A nearest-neighbor Si_Zr–Ti_Zr pair in monoclinic ZrO2 [P21/c] (charge +1, spin 1/2, about C1 symmetry, nucleus: Zr with 7 O at 2.02 to 2.46 Å, 2.12 Å from the atom with the most spin) was studied in HSE (remark: a lower, rearranged state exists; the isotropic part is numerically unsure by about 3 MHz; the isotropic part lacks core polarization), where its ⁹¹Zr principal hyperfine coupling constant of smallest magnitude equals 11.8 MHz, its ⁹¹Zr principal hyperfine coupling constant of intermediate magnitude equals 12.8 MHz and its ⁹¹Zr hyperfine interaction tensor eigenvalue of greatest magnitude equals 14.5 MHz.
Within HSE, a nearest-neighbor Y_Al–Zr_Al pair in AlN (charge 0, spin 1/2, about Cs symmetry, nucleus: Zr with 5 N at 2.05 to 2.72 Å, part of the defect and with the most spin) (remark: hardly checked against measurements for such a metal; much of the isotropic part may be the PAW potential's error; the isotropic part is numerically unsure by about 3 MHz; the orbital term is left out, and may be large; the isotropic part lacks core polarization) is found to have a ⁹¹Zr principal hyperfine coupling constant of smallest magnitude of 36.1 MHz, a ⁹¹Zr principal hyperfine coupling constant of intermediate magnitude of 54.0 MHz and a ⁹¹Zr hyperfine interaction tensor eigenvalue of greatest magnitude of 91.6 MHz.